1. IrSi (Pnma), free-standing 0.47 nm diameter [010] nanowire, 4 atoms per repeat, as Ir2Si2, 300 K, current along the wire: PBEsol + non-self-consistent spin-orbit coupling on rescaled r²SCAN geometries (remark: not checked against measurements) ballistic conductance (Fermi level shifted by -0.2 eV) 1.47 G₀, ballistic conductance (Fermi level shifted by -0.1 eV) 1.70 G₀, ballistic conductance (Fermi level shifted by +0.1 eV) 1.99 G₀, ballistic conductance (Fermi level shifted by +0.2 eV) 2.01 G₀
2. aqueous [Cr(NH<sub>3</sub>)(OH)(H<sub>2</sub>O)<sub>4</sub>]²⁺ ion, octahedral, quartet: ωB97M-V/SMD//B3LYP-D4 with no outer waters Wiberg bond order from Cr to ammonia 0.42, Wiberg bond order from Cr to hydroxide 0.70, lowest Wiberg bond order from Cr to water 0.25, highest Wiberg bond order from Cr to water 0.33